Simulation summary

formula	symmetry	case	functional	remark	result
the second transition state in the aqueous cleavage of the Y-O bond of Y(OH)2(H2O)-OSi(OH)3 (a cluster model of a silicate of Y) by HF with H3O⁺	-	3 further explicit waters, etchant at 1 mol/L, its parts already together, a path on which the metal first binds the new group; at this point: 2 H transfers	ωB97M-V/SMD//B3LYP-D4	-	Wiberg bond order between the central Y and the leaving O 0.35; IAO charge on the central Y atom 1.49 e; q_IAO(leaving O) -0.92 e
an extra Ba atom in organosilicate glass (SiCOH) with two methyl groups to three Si	-	mean over cells' lowest sites	r2SCAN+rVV10 on r2SCAN geometries	not checked against measurements; the glass is a bond-switching model	(2+/0) thermodynamic transition level above the valence band edge 4.04 eV
ZnTe	F-43m	Ga substituting for Zn at an intrinsic stacking fault (ISF) on (111), net charge +1 e	DFT (r2SCAN)	-	net atomic charge of Ga from Bader analysis, site nearest the fault plane 0.74 e; d_NN(Ga), site closest to fault plane 2.654 Å; net atomic charge of Ga from Bader analysis, far from the fault 0.73 e; nearest-neighbor distance of Ga far from the fault 2.652 Å
reaction 6 Al(CH3CH(CH2)CH3)3(g) + Ti(N(CH3)2)2Cl2(g) → TiAl2(s) + 2 Al(CH3CH(CH2)CH3)2(N(CH3)2)(g) + 2 Al(CH3CH(CH2)CH3)2Cl(g) + 5 CH3CH(CH3)CH3(g) + 5 CH3C(CH2)CH3(g)	-	-	ωB97M(2) with measured sublimation enthalpies and rev-vdW-DF2's formation energy of the solid	the same calculation in ωB97M-V missed its lab check	reaction enthalpy at 298 K -0.93 eV
unsupported 6-cation-layer slab model of the (11-20) surface of α-Al2O3 (corundum, R-3c)	-	indexed in a 4.8 × 4.8 × 13.0 Å basis, double-sided replacement of oxygen with NH, 2 per side per 36 Å² cell	PBEsol on r2SCAN+rVV10 geometries	not checked against measurements; sensitive to the arrangement of H	absolute vacuum-level difference between the two surfaces 0.00 eV
(0001) surface of ruthenium carrying 1.0 Cl per nm² on the terrace	-	etch step *Ru + *Cl → RuCl(g) (the Ru is an adatom, and takes Cl from the terrace), surface area of 1.01 nm² per cell	RPBE//r2SCAN+rVV10	not checked against measurements; a structure isn't fully relaxed	activation barrier 0.41 eV
O vacancy holding one H in amorphous In-Ga oxide (In:Ga = 1:5)	-	averaged over sites	HSE06 (relaxed in HSE06)	a learned potential made the glass; not checked against measurements; leaves out levels buried in the valence band, so may be too shallow; some of its traps are shallow in r2SCAN, and may ionise in a larger cell	E_d − E_C (filled KS defect level), q = -1 -1.48 eV
reaction 8 Al(CH3CH(CH2)CH3)3(g) + 1/2 [Ta(CH3O)5]2(g) → Al3Ta(s) + 5 Al(CH3CH(CH2)CH3)2(CH3O)(g) + 14 CH3C(CH2)CH3(g) + 7 H2(g)	-	-	ωB97M-V with measured sublimation enthalpies and rev-vdW-DF2's formation energy of the solid	this method missed its lab check	reaction enthalpy at 298 K 8.43 eV